Calculations on the TS for the abstraction TiF4 + GeH3 → TiF3 + GeH3F in the gas phase (doublet reaction channel) with ωB97X-D3(BJ) yield a r_Ti–F (breaking bond) of 1.89 angstrom, a breaking-bond Ti-F MBO of 0.63, a Ge-F distance (forming bond) of 2.26 angstrom and a Ge–F Mayer bond order (forming bond) of 0.21.